thortveitite-type scandium pyrogermanate, Li dopant on a Sc site by the study of a defect (r2SCAN, against HSE06's band edges, with one trapped carrier's self-interaction removed) → defect formation enthalpy at mid-gap EF under the growth conditions most favourable to the defect 0.72 eV
monoclinic Nd5TeSe4 in No. 12 by r2SCAN+rVV10 → bulk modulus B 77 GPa
rock salt niobium nitride by r2SCAN+rVV10 → mass density 8.32 g cm⁻³, atomisation energy per atom 6.97 eV atom⁻¹, N(EF) 0.421 per eV per atom; vs experiment: density = 8.47 g/cm³ (cubic, 298 K), cohesive energy = 7.49 eV per atom (NaCl type)
ScZr15Si16 in Cm by r²SCAN → mass density 5.47 g cm⁻³, E_hull (compound itself excluded from the hull) 2 meV/atom, atomisation energy per atom 6.10 eV atom⁻¹, N(EF) 0.26 per eV per atom
Sm3ErO6 in Ia-3 by DD-r2SCANH (remark: 4f levels left out) → difference between the lowest direct and fundamental band gaps (E_dir − Eg) in DD-r2SCANH 0.03 eV
tetragonal La4InTe3 in No. 139 by r2SCAN+rVV10 → V/N 34.2 Å3/atom
orthorhombic ZrTa2B4 in No. 71, (1 1 2) slab by r²SCAN → r²SCAN adsorption energy of F -2.037 eV
HgCd2Te3 in Cc, interstitial Ni by r2SCAN+rVV10, against HSE06's band edges → donor ionization energy ΔED from the conduction band edge 0.17 eV, distance of the deepest charge transition level from the closer band edge 0.17 eV
Ti16Sn3WO40 in P1 by r²SCAN → bulk modulus B 205 GPa
orthorhombic RaGd2O4 in No. 62, (3 0 2) slab, ISPIN = 1 by r²SCAN → surface energy per unit area 1.11 J/m²
LaAsO3 in P21/m by r²SCAN → G-modulus 47 GPa, modulus of elasticity in tension 124 GPa
orthorhombic AgTaS3 in No. 63 by r²SCAN → ΔHf -0.80 eV atom⁻¹
orthorhombic Ga2SbTe3 in No. 71 by RPBE (remark: on (001)) → Cdl (RPBE) 15.7 μF/cm², potential of zero charge (RPBE) -0.36 V
monoclinic GaIrO4 in No. 14 by r²SCAN → elongation of the Wulff shape 1.37, equilibrium morphology flatness 1.006, percentage of total facet area from the dominant form in the equilibrium morphology 56 %, weighted surface energy of the Wulff shape 1.46 J/m², formation energy at a particle size of 5 nm -1.223 eV atom⁻¹, particle sphericity from the Wulff construction 0.89
monoclinic ZrTi12Sn3O32 in No. 5, (1 1 -1) slab by r²SCAN → surface energy per unit area 1.27 J/m²
orthorhombic CeHf2N4 in No. 63 by r2SCAN+rVV10 → mass density 10.27 g cm⁻³, E_hull (compound itself excluded from the hull) 2 meV/atom, atomisation energy per atom 7.17 eV atom⁻¹, N(EF) 0.02 per eV per atom
spinel MgSc2Te4, H interstitial by r2SCAN+rVV10, against HSE06's band edges → distance of the deepest charge transition level from the closer band edge 0.39 eV, donor ionization energy ΔED from the conduction band edge 0.39 eV, acceptor ionization energy ΔEA from the valence band edge 0.75 eV, ΔE_form(H_i, q = +1) at the VBM 1.16 eV
rhombohedral Zn2TeSe in No. 160, (11-20) slab by r2SCAN+rVV10 → electron affinity (semilocal DFT) 4.26 eV, E_vac − E_VBM (semilocal DFT) 5.29 eV
orthorhombic ScPtAl in No. 62 by r²SCAN → αV/3 at room temperature (r2SCAN, full QHA) 10.1 10⁻⁶/K, percentage of the positive CTE contribution offset by negative-Grüneisen modes at room temperature (r2SCAN) 1 %, minimum principal CTE α_min at room temperature (r2SCAN) 2.1 10⁻⁶/K, largest principal value of the r²SCAN thermal expansion tensor at room temperature 16.8 10⁻⁶/K
tetragonal tribarium silicate in No. 140, (1 0 1) slab by r²SCAN → surface energy per unit area 0.81 J/m²
Rh5HgGa4 in P4/mmm by r²SCAN → mass density 11.62 g cm⁻³, E_hull (compound itself excluded from the hull) -10 meV/atom, atomisation energy per atom 4.51 eV atom⁻¹, N(EF) 0.23 per eV per atom
cubic Sc3Cu3Sb4 in No. 220, (1 0 0) slab by r²SCAN (remark: may be polar) → surface energy per unit area 0.87 J/m²
monoclinic Li3W4O4(PO4)5 in No. 9, neutral O vacancy, O-rich by r2SCAN+U → defect formation enthalpy ΔHf 4.16 eV
hexagonal Au2CdBi in No. 187 by r²SCAN → mass density 12.56 g cm⁻³, N(EF) 0.30 per eV per atom
FeCo3B4 in Pm by r²SCAN (remark: the magnetic order is undecided) → maximum local magnetic moment 1.68 μ_B, magnetization 0.20 T, modulus of the electron spin polarization P(EF) 52 %, FM stabilisation energy against the most favourable competing order 0.0 meV per magnetic atom
Fe4Ga in I4/m by r²SCAN → ΔHf -0.04 eV atom⁻¹
NaCa7Ta32O88 in P312 by r²SCAN → ΔHf -3.17 eV atom⁻¹
monoclinic Cd(C4H3O2N2)Cl·H2O in No. 14 by r2SCAN+rVV10 → G-modulus 10 GPa, modulus of elasticity in tension 27 GPa
tetragonal Hf4RuCu in No. 123 by r²SCAN → G-modulus 68 GPa, modulus of elasticity in tension 175 GPa
monoclinic Cs12SrHg11Sb12Se36 in No. 8, (0 1 0) slab by r²SCAN → surface energy per unit area 0.20 J/m²
Gd16Bi15PO48 in R3 by r²SCAN → mass density 8.37 g cm⁻³, E_hull (compound itself excluded from the hull) 130 meV/atom, atomisation energy per atom 5.44 eV atom⁻¹
tetragonal Pr2InGe2 in No. 127 by r²SCAN → mass density 7.08 g cm⁻³, E_hull (compound itself excluded from the hull) -28 meV/atom, N(EF) 0.41 per eV per atom